Computed values

HSE06, on the structure from r2SCAN gives 3R beta-CuSCN (R3m) an electronic permittivity in HSE06 of 4.02.